First-principles data

wurtzite Al0.75Sc0.25N with Zn on 4.17% of the cation sites and Hf on 4.17% of the cation sites (stress-free, one quasi-random Al32Sc12Hf2Zn2N48 cell, single domain) was studied in GGA-PBEsol (remark: not checked against measurements), where its elastic constant C11 equals 298 GPa, its elastic constant C12 equals 145 GPa, its elastic constant C13 equals 130 GPa, its elastic constant C33 equals 207 GPa and its elastic constant C44 equals 92 GPa.
polar orthorhombic (Pca21) ZrO2 with Lu on 6.25% of the cation sites and compensating vacancies on 1.56% of the O sites ((111) film, 0% biaxial strain, Zr30Lu2O63 SQS cell, single domain, axis 1 = long axis, axis 3 ∥ P (fluorite reference)) was studied in r2SCAN+rVV10 (remark: not checked against measurements), where its elastic constant C11 equals 362 GPa, its elastic constant C22 equals 378 GPa, its elastic constant C33 equals 375 GPa, its elastic constant C23 equals 127 GPa, its elastic constant C13 equals 113 GPa and its elastic constant C12 equals 147 GPa.
Within r2SCAN meta-GGA, Al0.67Sc0.33N (wurtzite), Ga content 8.33% of cation sites ((0001) film, equibiaxial strain 0%, one SQS realization (Al28Sc16Ga4N48), single polarization domain) (remark: not checked against measurements) is found to have an elastic constant C11 of 308 GPa, an elastic constant C12 of 147 GPa, an elastic constant C13 of 130 GPa, an elastic constant C33 of 215 GPa and an elastic constant C44 of 99 GPa.
wz-AlN with O impurities on 6.25% of anion lattice sites, compensated by vacancies on 2.08% of cation lattice sites ((0001) film at -3% biaxial strain, Al47N45O3 cell, single domain) was studied in r2SCAN+rVV10 (remark: not checked against measurements), where its elastic constant C11 equals 446 GPa, its elastic constant C12 equals 180 GPa, its elastic constant C13 equals 109 GPa, its elastic constant C33 equals 452 GPa and its elastic constant C44 equals 104 GPa.
Within r2SCAN meta-GGA, polar orthorhombic (Pca21) ZrO2 ((001) film at 0% biaxial strain, single domain, axis 1 the long one and 3 along the polarization as counted from fluorite) (remark: not checked against measurements) is found to have an elastic constant C11 of 357 GPa, an elastic constant C22 of 388 GPa, an elastic constant C33 of 381 GPa, an elastic constant C23 of 126 GPa, an elastic constant C13 of 103 GPa and an elastic constant C12 of 137 GPa.
polar orthorhombic (Pca21) ZrO2 with In on 6.25% of the cation sites and compensating vacancies on 1.56% of the O sites ((111) film at +2% biaxial strain, one quasi-random Zr30In2O63 cell, single domain, axis 1 the long one and 3 along the polarization as counted from fluorite) was studied in GGA-PBEsol (remark: not checked against measurements), where its elastic constant C11 equals 279 GPa, its elastic constant C22 equals 345 GPa, its elastic constant C33 equals 350 GPa, its elastic constant C23 equals 113 GPa, its elastic constant C13 equals 83 GPa and its elastic constant C12 equals 104 GPa.
Within r2SCAN+rVV10, polar orthorhombic (Pca21) ZrO2 with Lu on 6.25% of the cation sites and compensating vacancies on 1.56% of the O sites (stress-free, one quasi-random Zr30Lu2O63 cell, single domain, axis 1 the long one and 3 along the polarization as counted from fluorite) (remark: not checked against measurements) is found to have an elastic constant C11 of 362 GPa, an elastic constant C22 of 377 GPa, an elastic constant C33 of 373 GPa, an elastic constant C23 of 127 GPa, an elastic constant C13 of 113 GPa and an elastic constant C12 of 147 GPa.
AlN (wurtzite), Lu content 25% of cation sites (zero stress, single Al36Lu12N48 SQS, monodomain state) was studied in DFT-LDA (remark: not checked against measurements), where its elastic constant C11 equals 305 GPa, its elastic constant C12 equals 145 GPa, its elastic constant C13 equals 130 GPa, its elastic constant C33 equals 249 GPa and its elastic constant C44 equals 93 GPa.
AlN (wurtzite), B content 4.17% and Y content 4.17% of cation sites (zero stress, single Al44B2Y2N48 SQS, monodomain state) was studied in DFT-LDA (remark: not checked against measurements), where its elastic constant C11 equals 373 GPa, its elastic constant C12 equals 145 GPa, its elastic constant C13 equals 121 GPa, its elastic constant C33 equals 353 GPa and its elastic constant C44 equals 108 GPa.
Within GGA-PBEsol, wurtzite ZnO with Si on 2.08% of the cation sites and compensating vacancies on 2.08% of the cation sites (stress-free, one quasi-random Zn46SiO48 cell, single domain) (remark: not checked against measurements) is found to have an elastic constant C11 of 189 GPa, an elastic constant C12 of 113 GPa, an elastic constant C13 of 100 GPa, an elastic constant C33 of 203 GPa and an elastic constant C44 of 35 GPa.
wurtzite AlN with Y on 33.3% of the cation sites ((0001) film at +2% biaxial strain, one quasi-random Al32Y16N48 cell, single domain) was studied in r2SCAN+rVV10 (remark: not checked against measurements), where its elastic constant C11 equals 241 GPa, its elastic constant C12 equals 120 GPa, its elastic constant C13 equals 114 GPa, its elastic constant C33 equals 209 GPa and its elastic constant C44 equals 89 GPa.
GaN (wurtzite), Zn content 8.33% and Ti content 8.33% of cation sites ((0001) film, equibiaxial strain +2%, one SQS realization (Ga40Zn4Ti4N48), single polarization domain) was studied in GGA-PBEsol (remark: not checked against measurements), where its elastic constant C11 equals 291 GPa, its elastic constant C12 equals 105 GPa, its elastic constant C13 equals 93 GPa, its elastic constant C33 equals 298 GPa and its elastic constant C44 equals 85 GPa.